DFT results

Task: estimate the rMS-RPBEl result for the Ge1 V1(001) surface (#198) (4.8 Å film).
Answer: density of states within about 0.2 eV of the Fermi level 0.688 states/eV per atom

Task: estimate the r2SCAN result for the Cr7 Mo6(10-11) surface (#166) (8.2 Å film).
Answer: density of states within about 0.2 eV of the Fermi level 1.083 states/eV per atom

Task: estimate the PBEsol result for the Au1 Ca1 Cu1 Ge2(100) surface (#119) (6.3 Å film).
Answer: density of states within about 0.2 eV of the Fermi level 0.400 states/eV per atom

Task: estimate the SG4 result for a (010) film of MgPdF4 (about 13 Å thick ({110} on the underlying tetragonal axes), with Br for the outermost F).
Answer: density of states within about 0.2 eV of the Fermi level 0.869 states/eV per atom

Task: estimate the r2SCAN result for the Au1 Ca2 Mg1(110) surface (#123) (10.2 Å film) (remark: doubtful).
Answer: density of states within about 0.2 eV of the Fermi level 0.804 states/eV per atom

Q: What does r²SCAN+D3(BJ)-ATM give for the Bi4 Pt2 Rh1(001) surface (#12) (18.2 Å film)?
A: The density of states within about 0.2 eV of the Fermi level is 0.496 states/eV per atom.

Task: estimate the HSE06+D3(BJ) result for a sheet of Mo4ReS8Se2 (Cm) (1 layer) (remark: doubtful: the average over energy may be far from the value at the Fermi level itself, and can even change the other way).
Answer: density of states within about 0.2 eV of the Fermi level 0.217 states/eV per atom

Task: estimate the HISS result for the C1 N1 Nb2 Ta2(11-20) surface (#156) (4.7 Å film) (remark: doubtful).
Answer: density of states within about 0.2 eV of the Fermi level 0.467 states/eV per atom

Task: estimate the r2SCAN result for a (100) film of V3Rh7 (about 13 Å thick ({110} on the underlying cubic axes), with Au for the outermost Rh).
Answer: density of states within about 0.2 eV of the Fermi level 0.859 states/eV per atom

Task: estimate the PBEsol result for the (010) surface of Ta5Mo3 (C2/m) (4.8 Å film).
Answer: density of states within about 0.2 eV of the Fermi level 0.854 states/eV per atom

Task: estimate the HSE06 result for the Rh2 Sr1 Zn2(100) surface (#139) (10.6 Å film).
Answer: density of states within about 0.2 eV of the Fermi level 0.350 states/eV per atom

Task: estimate the HSE12s result for Ni8Sb (I4/mmm).
Answer: density of states within about 0.2 eV of the Fermi level 0.360 states/eV per atom, spin polarisation near the Fermi level -38.27 % and largest spin moment on one atom 0.901 μB

Q: What does r2SCAN give for the Pd1 Rh2 Ru1(110) surface (#123) (5.7 Å film) (remark: doubtful)?
A: The density of states within about 0.2 eV of the Fermi level is 1.212 states/eV per atom.

Task: estimate the HSE06 result for the Cu1 Ga1 Zn3(100) surface (#63) (6.4 Å film) (remark: doubtful).
Answer: density of states within about 0.2 eV of the Fermi level 0.329 states/eV per atom

Task: estimate the r²SCAN+rVV10 result for the Mg1 Ni2 Ta1(110) surface (#123) (6.5 Å film).
Answer: density of states within about 0.2 eV of the Fermi level 0.633 states/eV per atom

Task: estimate the r2SCAN result for the Co1 Ni2 Pt3(010) surface (#65) (5.7 Å film).
Answer: density of states within about 0.2 eV of the Fermi level 0.988 states/eV per atom, spin polarisation near the Fermi level -61.29 % and largest spin moment on one atom 2.260 μB

Task: estimate the SG4 result for the Cu3Au-type Pt3In(311) surface (6.0 Å film).
Answer: density of states within about 0.2 eV of the Fermi level 0.873 states/eV per atom

Task: estimate the r2SCAN result for the (100) surface of EuAu2Ge2 (I4/mmm) (4.4 Å film).
Answer: density of states within about 0.2 eV of the Fermi level 1.009 states/eV per atom, spin polarisation near the Fermi level 45.81 % and largest spin moment on one atom 6.546 μB

Q: What does r2SCAN give for Sc4SnC2Se (P-6m2)?
A: The density of states within about 0.2 eV of the Fermi level is 0.203 states/eV per atom.

Task: estimate the r²SCAN+SOC result for the Mo6 V1 W5(001) surface (#71) (19.9 Å film) (remark: doubtful).
Answer: density of states within about 0.2 eV of the Fermi level 0.578 states/eV per atom

Task: estimate the LDA result for the Nb1 Pd1 Si1(10-10) surface (#189) (9.2 Å film).
Answer: density of states within about 0.2 eV of the Fermi level 0.643 states/eV per atom

Task: estimate the PBEsol result for the (100) surface of Zr2Co2Al (P4/mbm) (10.3 Å film).
Answer: density of states within about 0.2 eV of the Fermi level 0.868 states/eV per atom

Task: estimate the HSE12s result for a sheet of As2 C1 V2 (#166) (1 layer).
Answer: density of states within about 0.2 eV of the Fermi level 0.349 states/eV per atom

Q: What does r2SCAN give for the Ca5 Ga1(101) surface (#123) (10.9 Å film)?
A: The density of states within about 0.2 eV of the Fermi level is 0.988 states/eV per atom.